{"formula": "Sr2In7Ge", "sg": "P-4m2", "xc": "r2SCAN meta-GGA", "4p-projected electron count per Ge site in the occupied bands": 2.8, "centre of gravity of the occupied Ge 4p states with respect to the Fermi energy [eV]": -2.93}
{"formula": "Y3Ag2In4", "sg": "C2/m", "xc": "r2SCAN meta-GGA", "5p-projected electron count per In site in the occupied bands": 2.4, "centre of gravity of the occupied In 5p states with respect to the Fermi energy [eV]": -2.58}
{"formula": "SrCrAsO6", "sg": "P312", "xc": "r2SCAN+U", "2p-projected electron count per O site in the occupied bands": 4.9, "normalized first moment of the occupied O 2p projected density of states about the VBM [eV]": -2.91}
{"formula": "K5AtO6", "sg": "C2/m", "xc": "r2SCAN meta-GGA", "3p-projected electron count per K site in the occupied bands": 6.0, "normalized first moment of the occupied K 3p projected density of states about the VBM [eV]": -12.07, "6p-projected electron count per At site in the occupied bands": 1.6, "normalized first moment of the occupied At 6p projected density of states about the VBM [eV]": -4.63, "2p-projected electron count per O site in the occupied bands": 5.1, "normalized first moment of the occupied O 2p projected density of states about the VBM [eV]": -1.18}
{"formula": "Ca2ScRh4As3", "sg": "P-4m2", "xc": "r2SCAN meta-GGA", "4p-projected electron count per As site in the occupied bands": 3.8, "centre of gravity of the occupied As 4p states with respect to the Fermi energy [eV]": -4.27}
{"formula": "La6As3P2Te", "sg": "C2/m", "xc": "r2SCAN+rVV10", "5d-projected electron count per La site in the occupied bands": 1.9, "4f-projected electron count per La site in the occupied bands": 0.2, "centre of gravity of the occupied La 4f states with respect to the Fermi energy [eV]": -1.97, "4s-projected electron count per As site in the occupied bands": 1.5, "centre of gravity of the occupied As 4s states with respect to the Fermi energy [eV]": -10.22, "4p-projected electron count per As site in the occupied bands": 3.8}
{"formula": "C9H8N2O2S", "sg": "P21", "xc": "r2SCAN+rVV10", "2p-projected electron count per N site in the occupied bands": 3.4, "normalized first moment of the occupied N 2p projected density of states about the VBM [eV]": -5.84, "3p-projected electron count per S site in the occupied bands": 4.3, "normalized first moment of the occupied S 3p projected density of states about the VBM [eV]": -1.40}
{"formula": "CN3SO2F3", "sg": "P21/c", "xc": "r2SCAN+rVV10", "2p-projected electron count per O site in the occupied bands": 4.7, "normalized first moment of the occupied O 2p projected density of states about the VBM [eV]": -2.31, "2p-projected electron count per F site in the occupied bands": 5.2, "normalized first moment of the occupied F 2p projected density of states about the VBM [eV]": -4.89}
{"formula": "Ca6P3F", "sg": "Cmc21", "xc": "r2SCAN+rVV10", "3p-projected electron count per P site in the occupied bands": 4.9, "centre of gravity of the occupied P 3p states with respect to the Fermi energy [eV]": -2.94, "2p-projected electron count per F site in the occupied bands": 5.8, "centre of gravity of the occupied F 2p states with respect to the Fermi energy [eV]": -8.34}
{"formula": "PaMoO5", "sg": "C2/c", "xc": "r2SCAN meta-GGA", "6d-projected electron count per Pa site in the occupied bands": 1.5, "normalized first moment of the occupied Pa 6d projected density of states about the VBM [eV]": -5.37, "5f-projected electron count per Pa site in the occupied bands": 1.5, "normalized first moment of the occupied Pa 5f projected density of states about the VBM [eV]": -4.00, "4d-projected electron count per Mo site in the occupied bands": 3.5, "normalized first moment of the occupied Mo 4d projected density of states about the VBM [eV]": -5.38}
{"formula": "CdThV2O8", "sg": "I-4m2", "xc": "r2SCAN meta-GGA", "3d-projected electron count per V site in the occupied bands": 2.9, "normalized first moment of the occupied V 3d projected density of states about the VBM [eV]": -2.83, "2p-projected electron count per O site in the occupied bands": 4.8, "normalized first moment of the occupied O 2p projected density of states about the VBM [eV]": -1.81}
{"formula": "La3Ni2Al7", "sg": "R-3m", "xc": "r2SCAN meta-GGA", "5d-projected electron count per La site in the occupied bands": 2.4, "centre of gravity of the occupied La 5d states with respect to the Fermi energy [eV]": -2.03, "4f-projected electron count per La site in the occupied bands": 0.2, "centre of gravity of the occupied La 4f states with respect to the Fermi energy [eV]": -1.33, "3d-projected electron count per Ni site in the occupied bands": 8.9, "centre of gravity of the occupied Ni 3d states with respect to the Fermi energy [eV]": -1.83}
{"formula": "C6H10N18O4", "sg": "P21/c", "xc": "r2SCAN+rVV10", "2p-projected electron count per C site in the occupied bands": 2.2, "normalized first moment of the occupied C 2p projected density of states about the VBM [eV]": -5.55, "1s-projected electron count per H site in the occupied bands": 0.5, "normalized first moment of the occupied H 1s projected density of states about the VBM [eV]": -6.71, "2p-projected electron count per O site in the occupied bands": 4.4, "normalized first moment of the occupied O 2p projected density of states about the VBM [eV]": -3.39}
{"formula": "YPd5Ga2", "sg": "Immm", "xc": "r2SCAN meta-GGA", "4d-projected electron count per Y site in the occupied bands": 1.7, "centre of gravity of the occupied Y 4d states with respect to the Fermi energy [eV]": -2.58, "4d-projected electron count per Pd site in the occupied bands": 9.3, "centre of gravity of the occupied Pd 4d states with respect to the Fermi energy [eV]": -3.14, "4s-projected electron count per Ga site in the occupied bands": 1.2, "centre of gravity of the occupied Ga 4s states with respect to the Fermi energy [eV]": -6.87}
{"formula": "Cd(HSO4)2", "sg": "P21/c", "xc": "r2SCAN+rVV10", "4d-projected electron count per Cd site in the occupied bands": 10, "normalized first moment of the occupied Cd 4d projected density of states about the VBM [eV]": -5.70, "1s-projected electron count per H site in the occupied bands": 0.4, "normalized first moment of the occupied H 1s projected density of states about the VBM [eV]": -8.43, "3p-projected electron count per S site in the occupied bands": 1.3, "normalized first moment of the occupied S 3p projected density of states about the VBM [eV]": -6.22}
{"formula": "C12H21NO4", "sg": "P1", "xc": "r2SCAN+rVV10", "2p-projected electron count per C site in the occupied bands": 2.8, "normalized first moment of the occupied C 2p projected density of states about the VBM [eV]": -4.25, "1s-projected electron count per H site in the occupied bands": 0.7, "normalized first moment of the occupied H 1s projected density of states about the VBM [eV]": -4.93, "2p-projected electron count per O site in the occupied bands": 4.5, "normalized first moment of the occupied O 2p projected density of states about the VBM [eV]": -3.54}
{"formula": "C2H3AgN6O2", "sg": "P21/c", "xc": "r2SCAN+rVV10", "4d-projected electron count per Ag site in the occupied bands": 9.9, "normalized first moment of the occupied Ag 4d projected density of states about the VBM [eV]": -1.72, "2p-projected electron count per C site in the occupied bands": 2.6, "normalized first moment of the occupied C 2p projected density of states about the VBM [eV]": -6.34, "2p-projected electron count per O site in the occupied bands": 4.5, "normalized first moment of the occupied O 2p projected density of states about the VBM [eV]": -3.93}
{"formula": "CaPd2Ga2", "sg": "I4/mmm", "xc": "r2SCAN meta-GGA", "4d-projected electron count per Pd site in the occupied bands": 9.3, "centre of gravity of the occupied Pd 4d states with respect to the Fermi energy [eV]": -3.48, "4s-projected electron count per Ga site in the occupied bands": 1.3, "centre of gravity of the occupied Ga 4s states with respect to the Fermi energy [eV]": -6.72, "4p-projected electron count per Ga site in the occupied bands": 2.4, "centre of gravity of the occupied Ga 4p states with respect to the Fermi energy [eV]": -2.87}
{"formula": "Ga2Sn2Bi", "sg": "P4/mbm", "xc": "r2SCAN+rVV10", "5p-projected electron count per Sn site in the occupied bands": 2.4, "centre of gravity of the occupied Sn 5p states with respect to the Fermi energy [eV]": -3.52, "6s-projected electron count per Bi site in the occupied bands": 1.9, "centre of gravity of the occupied Bi 6s states with respect to the Fermi energy [eV]": -10.73, "6p-projected electron count per Bi site in the occupied bands": 3.0, "centre of gravity of the occupied Bi 6p states with respect to the Fermi energy [eV]": -2.63}
{"formula": "Pd3Te2Se2", "sg": "C2/m", "xc": "r2SCAN meta-GGA", "4d-projected electron count per Pd site in the occupied bands": 9.1, "centre of gravity of the occupied Pd 4d states with respect to the Fermi energy [eV]": -3.34, "5s-projected electron count per Te site in the occupied bands": 1.8, "centre of gravity of the occupied Te 5s states with respect to the Fermi energy [eV]": -11.82, "5p-projected electron count per Te site in the occupied bands": 4.0, "centre of gravity of the occupied Te 5p states with respect to the Fermi energy [eV]": -3.59}
{"formula": "Ca4PdAg3", "sg": "Pmm2", "xc": "r2SCAN meta-GGA", "4d-projected electron count per Pd site in the occupied bands": 9.7, "centre of gravity of the occupied Pd 4d states with respect to the Fermi energy [eV]": -2.67, "4d-projected electron count per Ag site in the occupied bands": 9.9, "centre of gravity of the occupied Ag 4d states with respect to the Fermi energy [eV]": -5.19}
{"formula": "Ba2Pt3AgBi4", "sg": "P-4m2", "xc": "r2SCAN+rVV10", "5p-projected electron count per Ba site in the occupied bands": 6.0, "centre of gravity of the occupied Ba 5p states with respect to the Fermi energy [eV]": -13.73, "5d-projected electron count per Pt site in the occupied bands": 9.2, "centre of gravity of the occupied Pt 5d states with respect to the Fermi energy [eV]": -3.04, "4d-projected electron count per Ag site in the occupied bands": 9.8, "centre of gravity of the occupied Ag 4d states with respect to the Fermi energy [eV]": -5.08}
{"formula": "Ba2Bi2O7", "sg": "Imma", "xc": "r2SCAN meta-GGA", "2p-projected electron count per O site in the occupied bands": 5.1, "normalized first moment of the occupied O 2p projected density of states about the VBM [eV]": -1.64}
{"formula": "AuTeSe", "sg": "P3m1", "xc": "r2SCAN+rVV10", "4p-projected electron count per Se site in the occupied bands": 4.4, "centre of gravity of the occupied Se 4p states with respect to the Fermi energy [eV]": -3.63}